Simulation summary

Calculations on the gas-phase ion-pair formation e⁻ + Al(acac) → Al⁺ + acac⁻ + e⁻ (acac: acetylacetonato) with ωB97M-V//ωB97X-D3(BJ) (remark: not checked against measurements) yield a 0 K thermochemical threshold energy of 8.16 eV.
With ωB97M-V//ωB97X-D3(BJ), we obtain for the gas-phase dissociative ionization e⁻ + ZnMe(NiPr2) → Zn(NiPr2) + CH3⁺ + 2 e⁻ (remark: not checked against measurements) a 0 K thermochemical threshold energy of 13.05 eV.
Calculations on dissociative ionization of gaseous TiO(OH)2 by electron impact to give TiO(OH) + OH⁺ + 2 e⁻ with r²SCAN-D4//ωB97X-D3(BJ) (remark: not checked against measurements) yield a 0 K thermochemical threshold energy of 18.31 eV.
With CCSD(T)//ωB97X-D3(BJ), we obtain for gas-phase dissociative attachment (e + AlF3(CO) → CO + AlF3⁻) (remark: not checked against measurements) a 0 K thermochemical threshold energy of -0.34 eV.
Calculations on the gas-phase dissociative electron attachment e⁻ + GaHEt2 → GaEt2 + H⁻ with B2GP-PLYP-D3(BJ)//ωB97X-D3(BJ) (remark: not checked against measurements) yield a 0 K thermochemical threshold energy of 2.81 eV.
With r²SCAN-D4//ωB97X-D3(BJ), we obtain for dissociative electron capture by gaseous WO2Cl to give WOCl + O⁻ (remark: not checked against measurements) a 0 K thermochemical threshold energy of 5.84 eV.
With CCSD(T)//ωB97X-D3(BJ), we obtain for the gas-phase dissociative electron attachment e⁻ + AlH3(NMe3) → AlH2(NMe3)⁻ + H (remark: not checked against measurements) a 0 K thermochemical threshold energy of 3.51 eV.
Calculations on dissociative electron ionisation of an isolated FSO3H molecule into SO2F⁺, neutral OH and 2 outgoing electrons (parent molecule: fluorosulfonic acid) with CCSD(T)//ωB97X-D3(BJ) (remark: not checked against measurements) yield a 0 K thermochemical threshold energy of 14.51 eV.
With ωB97M-V//ωB97X-D3(BJ), we obtain for dissociative electron capture by gaseous AlCl2(OCH2CF3) to give AlCl(OCH2CF3) + Cl⁻ (remark: not checked against measurements) a 0 K thermochemical threshold energy of 1.62 eV.
With B2GP-PLYP-D3(BJ)//ωB97X-D3(BJ), we obtain for the gas-phase dissociative electron attachment e⁻ + HfCl3(SMe) → HfCl2(SMe) + Cl⁻ (remark: not checked against measurements) a 0 K thermochemical threshold energy of 1.86 eV.
With B2GP-PLYP-D3(BJ)//ωB97X-D3(BJ), we obtain for the electron-induced dipolar dissociation of gaseous SiHBr into H⁻ and SiBr⁺ (remark: not checked against measurements) a 0 K thermochemical threshold energy of 9.70 eV.
With B2GP-PLYP-D3(BJ)//ωB97X-D3(BJ), we obtain for the gas-phase ion-pair formation e⁻ + AlCpMe2 → AlMe2⁺ + Cp⁻ + e⁻ (remark: not checked against measurements) a 0 K thermochemical threshold energy of 7.64 eV.
With ωB97M-V//ωB97X-D3(BJ), we obtain for VO⁺ formation from gas-phase VOF (e⁻ + VOF → VO⁺ + F + 2e⁻) (remark: not checked against measurements) a 0 K thermochemical threshold energy of 12.98 eV.
Calculations on SiO⁺ formation from gas-phase SiOI (e⁻ + SiOI → SiO⁺ + I + 2e⁻) with ωB97M-V//ωB97X-D3(BJ) (remark: not checked against measurements) yield a 0 K thermochemical threshold energy of 11.85 eV.
With ωB97M-V//ωB97X-D3(BJ), we obtain for the gas-phase dissociative ionization e⁻ + TiCl4(NMe3) → TiCl3(NMe3)⁺ + Cl + 2 e⁻ (remark: not checked against measurements) a 0 K thermochemical threshold energy of 10.02 eV.
With r²SCAN-D4//ωB97X-D3(BJ), we obtain for the gas-phase dissociative ionization e⁻ + IrCp(OH2) → IrCp⁺ + H2O + 2 e⁻ (remark: not checked against measurements; a ground state's spin is unsure) a 0 K thermochemical threshold energy of 7.53 eV.
With ωB97M-V//ωB97X-D3(BJ), we obtain for the gas-phase dissociative ionization e⁻ + GaMe2(NHtBu) → GaMe(NHtBu) + CH3⁺ + 2 e⁻ (remark: not checked against measurements) a 0 K thermochemical threshold energy of 13.00 eV.
With PBE0-D3(BJ)//ωB97X-D3(BJ), we obtain for the gas-phase dissociative ionization e⁻ + Mo(NtBu)2(NH2)2 → Mo(NtBu)2(NH2) + NH2⁺ + 2 e⁻ (remark: not checked against measurements) a 0 K thermochemical threshold energy of 14.65 eV.
Calculations on TeCl3⁺ formation from gas-phase TeCl4 (e⁻ + TeCl4 → TeCl3⁺ + Cl + 2e⁻) with r²SCAN-D4//ωB97X-D3(BJ) (remark: not checked against measurements) yield a 0 K thermochemical threshold energy of 10.40 eV.
Calculations on the electron-induced dipolar dissociation of gaseous CS2 into S⁻ and CS⁺ with CCSD(T)//ωB97X-D3(BJ) (remark: not checked against measurements) yield a 0 K thermochemical threshold energy of 13.76 eV.
With ωB97M-V//ωB97X-D3(BJ), we obtain for the gas-phase dissociative electron attachment e⁻ + PCl2(OSiMe3) → PCl2 + OSiMe3⁻ (remark: not checked against measurements) a 0 K thermochemical threshold energy of 1.57 eV.
Calculations on dissociative electron attachment to gas-phase BCl3(THF) yielding BCl3⁻ and tetrahydrofuran (thf: tetrahydrofuran) with B2GP-PLYP-D3(BJ)//ωB97X-D3(BJ) (remark: not checked against measurements) yield a 0 K thermochemical threshold energy of 0.30 eV.
Calculations on the gas-phase dissociative electron attachment e⁻ + CF3COMe → CF3CO + CH3⁻ (parent molecule: 1,1,1-trifluoroacetone) with ωB97M-V//ωB97X-D3(BJ) (remark: not checked against measurements) yield a 0 K thermochemical threshold energy of 3.78 eV.
With r²SCAN-D4//ωB97X-D3(BJ), we obtain for the electron-induced dipolar dissociation of gaseous C2F6 into F⁻ and C2F5⁺ (parent molecule: hexafluoroethane) (remark: not checked against measurements) a 0 K thermochemical threshold energy of 11.22 eV.
With CCSD(T)//ωB97X-D3(BJ), we obtain for SnO⁺ formation from gas-phase SnOBr (e⁻ + SnOBr → SnO⁺ + Br + 2e⁻) (remark: not checked against measurements) a 0 K thermochemical threshold energy of 10.92 eV.
With B2GP-PLYP-D3(BJ)//ωB97X-D3(BJ), we obtain for the gas-phase dissociative ionization e⁻ + GeH3(OSiMe3) → GeH2(OSiMe3)⁺ + H + 2 e⁻ (remark: not checked against measurements) a 0 K thermochemical threshold energy of 10.42 eV.
Calculations on dissociative electron attachment to gas-phase ZrF2(NH2) yielding ZrF(NH2)⁻ + F with r²SCAN-D4//ωB97X-D3(BJ) (remark: not checked against measurements) yield a 0 K thermochemical threshold energy of 6.44 eV.
With ωB97M-V//ωB97X-D3(BJ), we obtain for dissociative electron capture by gaseous GeBr2I2 to give GeBrI2 + Br⁻ (remark: not checked against measurements) a 0 K thermochemical threshold energy of -0.35 eV.
With CCSD(T)//ωB97X-D3(BJ), we obtain for dissociative electron ionisation of an isolated Ga(SiH3)2 molecule into Ga(SiH3)⁺, neutral SiH3 and 2 outgoing electrons (remark: not checked against measurements) a 0 K thermochemical threshold energy of 8.86 eV.
Calculations on SnCl(C2H4)⁺ formation from gas-phase SnCl2(C2H4) (e⁻ + SnCl2(C2H4) → SnCl(C2H4)⁺ + Cl + 2e⁻) with ωB97M-V//ωB97X-D3(BJ) (remark: not checked against measurements) yield a 0 K thermochemical threshold energy of 10.51 eV.
Calculations on the gas-phase dissociative ionization e⁻ + GaF3(PMe3) → GaF3 + PMe3⁺ + 2 e⁻ with B2GP-PLYP-D3(BJ)//ωB97X-D3(BJ) (remark: not checked against measurements) yield a 0 K thermochemical threshold energy of 9.44 eV.
Calculations on the gas-phase EI fragmentation pathway AlH2Br + e⁻ → AlHBr + H⁺ + 2e⁻ with PBE0-D3(BJ)//ωB97X-D3(BJ) (remark: not checked against measurements) yield a 0 K thermochemical threshold energy of 16.95 eV.